* a 6-atom Sb cluster on bare TaC(100), lowest flat-lying form: r2SCAN+rVV10 shortest Sb-Sb internuclear distance in the cluster 2.84 Å, distance to the nearest surface C atom 2.19 Å, qB(cluster) -0.84 e, Hirshfeld-partitioned net spin moment on the supported cluster 0.0 μ_B, cluster–support adhesion energy, E_adh (gas-phase cluster fixed in the adsorbed geometry as reference, positive for binding) 10.87 eV
* Sb_3 on bare CoSi2(111) terminated by a Si-Co-Si trilayer, energetically preferred flat adsorption geometry: r2SCAN+rVV10 shortest Sb-Sb internuclear distance in the cluster 3.05 Å, distance to the nearest surface Co atom 2.56 Å, qB(cluster) 0.43 e, Hirshfeld-partitioned net spin moment on the supported cluster 0.0 μ_B, cluster–support adhesion energy, E_adh (gas-phase cluster fixed in the adsorbed geometry as reference, positive for binding) 7.13 eV
* adsorbed antimony cluster of 6 atoms on clean GaAs(110), most stable three-dimensional or standing geometry: r2SCAN+rVV10 shortest Sb-Sb internuclear distance in the cluster 2.85 Å, distance to the nearest surface Ga atom 2.61 Å, qB(cluster) 0.24 e, Hirshfeld-partitioned net spin moment on the supported cluster 0.0 μ_B, cluster–support adhesion energy, E_adh (gas-phase cluster fixed in the adsorbed geometry as reference, positive for binding) 6.67 eV
* 3-atom antimony cluster supported on hydroxylated α-Al2O3(0001) bearing 15.3 bridging OH per square nanometre, most stable three-dimensional or standing geometry: r2SCAN+rVV10 shortest Sb-Sb internuclear distance in the cluster 2.71 Å, distance to the nearest surface H atom 2.92 Å, qB(cluster) 0.05 e, Hirshfeld-partitioned net spin moment on the supported cluster 0.9 μ_B, cluster–support adhesion energy, E_adh (gas-phase cluster fixed in the adsorbed geometry as reference, positive for binding) 0.46 eV